First-principles data

formula  system  theory  remark  result
a-HfO2 with an OH site density of 6.7 sites/nm²  reaction O-[C3H9Si]* + Y(MeCp)3 → O-Y(MeCp)2* + [C3H9Si]MeCp (Y(MeCp)3 = tris(methylcyclopentadienyl)yttrium) at a full inhibitor layer of (dimethylamino)trimethylsilane (bound by SiMe3(NMe2) + H* → SiC3H9* + C2H7N; 2.5 per nm²), A = 1.19 nm², P = 10 Pa  transition-state theory on optB88-vdW//r2SCAN+rVV10  not checked against measurements; from a constrained structure, not a true saddle; one patch of a glass that a learned potential made; with estimated vibrations  log10 of the rate constant of the reaction from the adsorbed state in s⁻¹ (250 °C) -24.2
clean W(110) surface  reaction [C8H17S]* + MoCl5 → Cl* + [C8H17S]MoCl4* at a full inhibitor layer of 1-octanethiol (bound by OctSH → C8H17S* + ½ H2; 6.1 per nm²), less one molecule per cell,, surface cell area 1.48 nm²  rev-vdW-DF2//r2SCAN+rVV10  not checked against measurements  reaction energy (from the separated reactants to the adsorbed products) -3.47 eV
bare Ru(0001)  bis(cyclopentadienyl)dimethylhafnium adsorbed on a full inhibitor layer of trimethoxy(propyl)silane (bound by Si(nPr)(OMe)3 → SiC6H15O3* + ½ H2; 1.9 per nm²), less one molecule per cell,, 1.57 nm² cell, gas at 10 Pa  transition-state theory on rev-vdW-DF2//r2SCAN+rVV10  not checked against measurements; with estimated vibrations  log10 of the equilibrium fractional coverage by the intact molecule, ignoring reactions (250 °C) -1.5
bare (100) face of TiN  reaction C8H17S* → C8H16 + SH* at a full inhibitor layer of 1-octanethiol (bound by OctSH → C8H17S* + ½ H2; 5.6 per nm²), surface cell area 1.78 nm²  optB88-vdW//r2SCAN+rVV10  r2SCAN+rVV10 missed its lab check on layers' densities and losses  activation barrier 2.98 eV; reaction energy (to the adsorbed products) 1.24 eV; reaction energy (to the separated products) 2.07 eV; desorption energy of the gaseous product 0.83 eV
clean Cu(111) surface  reaction Ru(EtCp)(NC4H4) → Ru(EtCp)* + NC4H4* (Ru(EtCp)(NC4H4) = (ethylcyclopentadienyl)(pyrrolyl)ruthenium) at a full inhibitor layer of aniline (bound by aniline → C6H6N* + ½ H2; 5.4 per nm²), less one molecule per cell,, A = 1.48 nm², P = 10 Pa  transition-state theory on optB88-vdW//r2SCAN+rVV10  not checked against measurements; a higher saddle may lie on the way; a surface atom is drawn up, over an unknown barrier; from a constrained structure, not a true saddle; the product can fall back, so it assumes a further step that takes 1 s; with estimated vibrations  log10 of the net rate per site in s⁻¹, ignoring competing reactions (150 °C) -24.9; log10 of the net rate per site in s⁻¹, ignoring competing reactions (250 °C) -22.3; log10 of the net rate per site in s⁻¹, ignoring competing reactions (350 °C) -20.8
(2×1)-O/Mo(110) with 1/2 ML of O at 3-fold sites  tetrakis(ethylmethylamido)hafnium adsorbed, surface cell area 1.12 nm²  rev-vdW-DF2//r2SCAN+rVV10  not checked against measurements; crowded by its periodic images  molecular adsorption energy (negative if bound) -2.33 eV
amorphous SiO2 with 4.1 OH per nm²  reaction [C6H5O]* + HfCl4 → Cl* + [C6H5O]HfCl3 at a full inhibitor layer of phenol (bound by phenol + OH* → C6H5O* + H2O; 4.1 per nm²), less one molecule per cell,, 1.45 nm² cell  optB88-vdW//r2SCAN+rVV10  not checked against measurements; one patch of a glass that a learned potential made; the slab has a lower form  reaction energy (from the separated reactants to the adsorbed products) -0.28 eV; reaction energy (from the separated reactants to the separated products) 0.76 eV
amorphous Si3N4 film surface with NH2 and NH site densities of 4.3 and 4.3 nm⁻², respectively  reaction [C2H4S2]H* + Hf(NMe2)4 → [C2H4S2]Hf(NMe2)3* + HNMe2 (Hf(NMe2)4 = tetrakis(dimethylamido)hafnium) at a full inhibitor layer of 1,2-ethanedithiol (bound by ethanedithiol + NH2* → C2H5S2* + NH3; 3.4 per nm²), surface cell area 1.16 nm²  r2SCAN+rVV10  not checked against measurements; its edge-sharing tetrahedra may be unusually reactive; one patch of a glass that a learned potential made; the reference layer relaxed to a lower form; the slab has a lower form; the top may be a constrained point on the way into the layer  transition-state energy (relative to the separated reactants) -0.67 eV; activation barrier (from the adsorbed state) 0.15 eV
Si(100)-(2×1), with one H on each dimer atom  H2 adsorbed on a full inhibitor layer of butylphosphonic acid (bound by BuPO3H2 + H* → PC4H10O3* + H2; 5.1 per nm²), 1.18 nm² cell  transition-state theory on ωB97M-V//r2SCAN+rVV10  r2SCAN+rVV10 missed its lab check on layers' densities and losses  log10 of the rate constant of molecular desorption in s⁻¹ (150 °C) 12.2; log10 of the rate constant of molecular desorption in s⁻¹ (250 °C) 12.2; log10 of the rate constant of molecular desorption in s⁻¹ (350 °C) 12.1; log10 of the rate constant of molecular desorption in s⁻¹ (450 °C) 12.1